Simulation summary

| Crystal | Symmetry | Case | Theory | Remark | Result |
|---|---|---|---|---|---|
| K2HgSnTe4 | I-42m | - | DFT-HSE06 | - | formation energy per atom -0.7 eV per atom |
| RuGa₁₅Ge₄Sb₈Te₄ | Cm | (20-1) slab | r2SCAN+rVV10 | - | E_surf 0.7 J m⁻² |
| Y-Mn-Co compound Y₂MnCo₂ | Immm | - | DFT-r2SCAN | - | largest atomic magnetic moment 3.65 μB; saturation magnetization 0.00 T; spin polarization ratio at the Fermi energy (absolute value) 0.00 %; energy by which FM order is favored over the best competing order -23 meV per magnetic atom |
| Ne₆₃Tl | Fm-3m | - | rev-vdW-DF2 | the magnetic order is undecided | net magnetization 0.0 Bohr magnetons per atom |
| La2IrGe | P21/m | (10-1) surface | RPBE | - | H adsorption energy (RPBE) -0.89 eV; energy of adsorption of CH₃ (GGA-RPBE) 0.37 eV; difference in adsorption energy (H minus CH₃) calculated with the RPBE functional -1.26 eV |
| Ba₂Si₅N₈ | Pmn2₁ | Coᵢ center | r2SCAN, against HSE06's band edges | - | donor transition level below the conduction band minimum 1.54 eV; E_A − E_V 3.95 eV; depth of the defect's deepest level from the nearer band edge 1.54 eV |
| CdZn₂Se₃ (cadmium zinc selenide) | Cc | (010) slab | the study of adsorption in HSE06+D4 (starting from r2SCAN+rVV10's structures) | - | E_ads(O) from HSE06+D4 2.38 eV; E_ads(S) from HSE06+D4 0.75 eV; ΔE_O* − ΔE_S* at the HSE06-D4 level 1.635 eV |
| Pd-Al compound Pd₅Al₃ | Pbam | - | DFT-r2SCAN | - | bulk modulus B 175 GPa |
| Y₂NS | R-3m | - | DFT-r2SCAN | - | bulk modulus B 126 GPa |
| ordered Hf₀.₅Ti₁.₅N | Amm2 | - | r2SCAN+rVV10 | - | ρ_calc 7.47 g/cc; E_compound − E_competing phases 29 meV per atom; crystal binding energy relative to isolated atoms 6.63 eV per atom; electronic DOS g(E_F) 0.45 per eV per atom |
| Sr₂ZnGe₂O₇ | P-42₁m | - | DFT-r2SCAN | - | ε_elec from r2SCAN 3.06 |
| GdScO₂ (gadolinium scandium oxide) | R-3m | Siᵢ center | DFT-r2SCAN | - | relaxation volume of one Si interstitial 8.7 Å^3; change in total magnetization of the cell upon insertion of one Si atom 1.65 μB |
| TiCoNi2 | Amm2 | - | DFT-r2SCAN | - | volume 11 Å³/atom |
| BaIn2Te4 | Cccm | (011) surface | r2SCAN+rVV10 | - | IP 5.8 eV |
| Ca-Au-Bi compound Ca₃Au₂Bi₂ | Cmmm | (151) slab | r2SCAN+rVV10 | - | work function 3.5 eV |
| ScAsTe | Pnma | - | rev-vdW-DF2 | - | formation energy per atom -1.0 eV per atom |